1. (110)-oriented ordered Sn$_{0.5}$Si$_{1.5}$GeC surface (Fmm2), 7.4 Å film: DFT (PBEsol) density of states N(E) averaged over approximately E$_F$ ± 0.2 eV 0.210 states/eV per atom
2. laitakarite (Bi4Se3) (R-3m), In substituting for Bi (6-fold site), 1 in 16: rVV10 substitutional energy -0.1 eV
3. Ti6Ga2C (Fm-3m), Zn substituting for Ga, 1 in 8: DFT (PBEsol) density of states N(E) averaged over approximately E$_F$ ± 0.4 eV 1.073 states/eV per atom, cell spin magnetic moment 8.55 μB, largest local magnetic moment (spin contribution) 0.202 μB
4. Cs4H3Br (Pmmm), neutral Cs vacancy (site 1 of 3), 32-atom cell: DFT (r2SCAN) cell spin magnetic moment 1 μB, largest local magnetic moment (spin contribution) 0.151 μB
5. Mn3Co2Pt2Ni5 (Pm), neutral Mn vacancy (next to 2 Co, 9 Ni and 1 Pt), 24-atom cell, from the pure elements: DFT (PBEsol) E$_f$ 2.4 eV
6. Sr2Ca2Bi2S (I4/mmm), (100) surface, 5.2 Å film: WC EA 1.7 eV
7. CaNi$_2$P$_2$O$_8$ (R-3), barium-for-calcium substitution (Ba$_{Ca}$), 1 in 4: hybrid DFT (HSE06) (remark: doubtful: it includes the strain energy of another functional's geometry) substitutional energy -1.0 eV
8. ordered HfSTe$_{0.5}$Se$_{0.5}$ (Imm2): DFT (PBEsol) ΔE$_f$ -1.3 eV/atom
9. In$_4$AlGaAs$_4$Sb$_2$ (C2/m): DFT (r2SCAN) density of states N(E) averaged over approximately E$_F$ ± 0.4 eV 0.419 states/eV per atom, mixing energy relative to In$_2$AlAs$_2$Sb and In$_2$GaAs$_2$Sb in the P-3m1 structure -0.025 meV/atom
10. TiTa$_4$Mo$_5$ (P4/mmm): PET-OMat-S (machine-learned potential) ΔE$_f$ -0.1 eV/atom
11. Ba$_2$Ga$_3$Si (Fmmm), neutral antisite gallium on the silicon sublattice (Ga$_{Si}$), 24-atom cell, from the pure elements: DFT-LDA (remark: doubtful: it includes the strain energy of another functional's geometry) E$_f$ 0.1 eV
12. CaCo$_2$SiGe (I4mm), indium-for-germanium substitution (In$_{Ge}$), 11.1% In: DFT (PBEsol) density of states N(E) averaged over approximately E$_F$ ± 0.4 eV 0.528 states/eV per atom
13. strontium hexafluorotitanate (Fm-3m): PET-MAD-S 1.6 (machine-learned potential) bulk modulus B 57 GPa
14. PoSbBr (P3m1): PET-MAD-S 1.6+D3(BJ) (machine-learned potential) Hill-averaged shear modulus G$_H$ 13.38 GPa, Young's modulus (Voigt–Reuss–Hill average) 34.75 GPa, C$_{11}$ 49.99 GPa, C$_{12}$ 16.61 GPa, C$_{13}$ 21.46 GPa, C$_{33}$ 39.76 GPa
15. half-Heusler LiZnAs (F-43m), (110) surface, 8.3 Å film: hybrid DFT (HSE06) surface energy per unit area 0.5 J/m^2
16. NaFeP (P4/nmm): DFT (r2SCAN) lattice parameter a 3.766 Å, cell parameter along the c axis 6.670 Å, density 3.856 g cm⁻³, nearest-neighbor distance averaged over all atoms 2.440 Å, minimum nearest-neighbour distance 2.200 Å